## acidic W–N hydrolysis of WO2(OH)-NHWO2OH (oxidized W nitride surface cluster) with H3O⁺(aq), 3 further explicit waters, etchant at 1 mol/L, hydrolysis
r2SCAN-D4/SMD//B3LYP-D4 results
remark: this method missed its lab check; the change with temperature is unreliable; the metal has fewer neighbors than in many solids, so may react far more easily than its film; the metal may hold too few waters; ωB97M-V's barriers on metals are below measured ones; forms with a further bridge, which can be much lower, were left out
log10 of the Eyring rate per bond in s⁻¹ (80 °C, 1 mol/L of etchant): 7.3
log10 of the Eyring rate per bond in s⁻¹ (160 °C, 1 mol/L of etchant): 8.3

## Si–O scission in Si(OH)3-OH by HF2⁻(aq), 6 further explicit waters, etchant at 1 mol/L, associative path
PBE0-D3(BJ)/SMD//B3LYP-D4 results
remark: this method missed its lab check; the change with temperature is unreliable
log10 of the Eyring rate per bond in s⁻¹ (80 °C, 1 mol/L of etchant): 3.7

## oxidative attack of H2O2 on the Si–Si bond of the SiGe model cluster SiF3-Si(SiH3)2GeH3 in aqueous solution, 3 further explicit waters, etchant at 1 mol/L, multistep oxidation
r2SCAN-D4/SMD//B3LYP-D4 results
remark: this method missed its lab check; the change with temperature is unreliable
log10 of the Eyring rate per bond in s⁻¹ (80 °C, 1 mol/L of etchant): 7.7

## the aqueous cleavage of the Ta-N bond of TaO(OH)2-NHTaO(OH)2 (a cluster model of the oxidised surface of a nitride of Ta) by acid hydrolysis with H3O⁺, 3 further explicit waters, etchant at 1 mol/L, hydrolysis
PBE0-D3(BJ)/SMD//B3LYP-D4 results
remark: this method missed its lab check; the change with temperature is unreliable; the metal has fewer neighbors than in many solids, so may react far more easily than its film; the metal may hold too few waters; ωB97M-V's barriers on metals are below measured ones; forms with a further bridge, which can be much lower, were left out
log10 of the Eyring rate per bond in s⁻¹ (80 °C, 1 mol/L of etchant): 6.1
log10 of the Eyring rate per bond in s⁻¹ (160 °C, 1 mol/L of etchant): 7.2

## aqueous cleavage of the Zn-O bond of Zn(OH)(H2O)2-OIn(OH)2(H2O) (a cluster model of an oxide of In, Ga, Zn or Sn, such as IGZO or ITO) by acid hydrolysis with H3O⁺, 3 further explicit waters, etchant at 1 mol/L, hydrolysis
ωB97M-V/C-PCM//B3LYP-D4 results
remark: this method missed its lab check; the change with temperature is unreliable; the metal has fewer neighbors than in many solids, so may react far more easily than its film; the metal may hold too few waters; ωB97M-V's barriers on metals are below measured ones; forms with a further bridge, which can be much lower, were left out
log10 of the Eyring rate per bond in s⁻¹ (80 °C, 1 mol/L of etchant): 9.2
log10 of the Eyring rate per bond in s⁻¹ (160 °C, 1 mol/L of etchant): 9.8

## aqueous cleavage of the Ge-Ge bond of GeH2-Ge on an edge of a ten-atom cage cut from germanium and capped with H, as on a (100) face (a cluster model of germanium) by HF, 3 further explicit waters, etchant at 1 mol/L, direct path with no adduct
r2SCAN-D4/SMD//B3LYP-D4 results
remark: this method missed its lab check; the change with temperature is unreliable; ωB97M-V's barriers for Ge and SiGe are far above those from measured etch rates
log10 of the Eyring rate per bond in s⁻¹ (80 °C, 1 mol/L of etchant): -11.5

## cleavage of the W–O bond by aqueous OH⁻ in the WO2(OH)-OWO2OH cluster model of WO3, 1 further explicit water, etchant at 1 mol/L, hydrolysis
r2SCAN-D4/SMD//B3LYP-D4 results
remark: this method missed its lab check; the change with temperature is unreliable; the metal has fewer neighbors than in many solids, so may react far more easily than its film; the metal may hold too few waters; with so few waters the barrier may be far off; ωB97M-V's barriers on metals are below measured ones; forms with a further bridge, which can be much lower, were left out
log10 of the Eyring rate per bond in s⁻¹ (80 °C, 1 mol/L of etchant): 9.1

## Si-Si bond-breaking attack of HF2⁻(aq) on the SiH2(SiH3)-SiH3 cluster model of silicon, no further explicit waters, etchant at 1 mol/L, associative path
ωB97M-V/C-PCM//B3LYP-D4 results
remark: this method missed its lab check; the change with temperature is unreliable; with so few waters the barrier may be far off
log10 of the Eyring rate per bond in s⁻¹ (80 °C, 1 mol/L of etchant): 0.9